Simulation summary

K3TiCl2F4 (space group P4/mmm) / r²SCAN+U / calculated E$_{gap}$ 2.00 eV
CaMgGe (space group #62) / DFT-PBE / formation enthalpy -0.58 eV atom⁻¹
Sc2Ga2Te5 (space group P3m1) / r²SCAN+D4 / net magnetization 0.00 μB/atom
Nd$_2$SiSe (space group #141) / r²SCAN+rVV10 / mass density 6.05 g/cc / energy above the convex hull of competing phases 17 meV/atom / DOS at E$_F$ 0.18 per eV per atom
NaSbO$_3$ (sodium antimonate) (space group #167) / DFT-r2SCAN / net magnetization 0.00 μB/atom
AgCd$_2$Xe$_2$I$_5$ (space group #8) / r²SCAN+D4 / mass density 4.42 g/cc
BaPO$_3$ (space group #14) / DFT-PBE / formation enthalpy -2.66 eV atom⁻¹
TlInF4 (space group Cmcm) / DFT-HSE06 / formation enthalpy -2.40 eV atom⁻¹
RbUO$_3$Cl (space group #11) / DFT-r2SCAN / mass density 5.30 g/cc / E$_{coh}$ per atom 5.60 eV atom⁻¹
ZrNI (zirconium nitride iodide) (space group #166) / r²SCAN+rVV10 / formation enthalpy -1.65 eV atom⁻¹
Cs$_2$MgFe(CN)$_6$ (cesium magnesium hexacyanoferrate(II)) (space group #225) / r²SCAN, of the electrons alone / refraction index 1.696 / birefringence 0.000
orthorhombic perovskite cesium strontium chloride / r²SCAN+rVV10 / formation enthalpy -2.69 eV atom⁻¹
NaCoS$_2$ (space group #2) / DFT-r2SCAN / maximum local moment m$_{max}$ 2.19 μ_B / saturation magnetic polarisation J$_s$ 0.00 T / E(lowest non-FM order) − E(FM) -93 meV per magnetic atom
ordered In$_{0.5}$Al$_{0.5}$S (space group #140) / DFT-r2SCAN / cell volume per atom 22.8 Å³/atom
WNiOs (space group Ama2), (001) surface, no spin / DFT-r2SCAN / surface energy 3.11 J m-2
RbAc$_2$AsS$_2$ (space group #164) / r²SCAN+rVV10 / formation enthalpy -2.04 eV atom⁻¹
TlAlTe$_2$ (space group #12) / DFT-HSE06 / calculated E$_{gap}$ 1.18 eV
BiAl4Se5 (space group Pmm2) / r²SCAN+rVV10 (remark: the crystal is unstable) / ΔE for loss of solid elemental Se 1.62 eV per Se atom
KLuTa$_2$O$_7$ (space group #119) / DFT-r2SCAN / formation enthalpy -3.19 eV atom⁻¹
TlFeSbCl$_6$ (space group #2) / r²SCAN+rVV10 (remark: the magnetic order is undecided) / maximum local moment m$_{max}$ 3.58 μ_B / saturation magnetic polarisation J$_s$ 0.18 T / E(lowest non-FM order) − E(FM) 0.0 meV per magnetic atom
ZrS$_2$Cl$_2$ (space group #12) / DFT-PBE / formation enthalpy -1.43 eV atom⁻¹
SrIr$_2$O$_6$ (space group #11) / DFT-PBE / mass density 7.66 g/cc / energy above the convex hull of competing phases -3 meV/atom / E$_{coh}$ per atom 5.14 eV atom⁻¹ / DOS at E$_F$ 0.57 per eV per atom
Ba3GaGeH5 (space group R3m) / DFT-r2SCAN / r2SCAN-calculated ε$_{inf}$ 7.92
ordered Mg$_{0.5}$Hg$_{0.5}$Te (space group #26) / r²SCAN+rVV10 / mass density 5.85 g/cc / energy above the convex hull of competing phases 18 meV/atom / E$_{coh}$ per atom 2.47 eV atom⁻¹
Cu$_2$GeP$_2$ (space group #122), spin-paired calculation / DFT-r2SCAN / cell volume per atom 16.4 Å³/atom
Rb$_2$Au$_3$Tl (space group #51) / HSEsol / mass density 9.26 g/cc / energy above the convex hull of competing phases -30 meV/atom
Ge$_2$SiO$_6$ (space group #5) / r²SCAN+rVV10 / formation enthalpy -2.21 eV atom⁻¹
RbPt$_2$Se$_3$ (space group #166) / HSEsol / formation enthalpy -0.80 eV atom⁻¹
TiCrSi (space group #129) / DFT-PBE / mass density 5.12 g/cc / E$_{coh}$ per atom 5.18 eV atom⁻¹ / DOS at E$_F$ 0.91 per eV per atom
Rb$_2$TeS$_2$ (space group #44) / DFT-HSE06 / calculated lowest direct bandgap 1.82 eV
K$_2$GdF$_5$ (space group #63) / r²SCAN+rVV10 / mass density 4.02 g/cc / energy above the convex hull of competing phases 76 meV/atom / E$_{coh}$ per atom 5.01 eV atom⁻¹
Al2WO6 (space group P-31m) / DFT-r2SCAN / incompressibility 270 GPa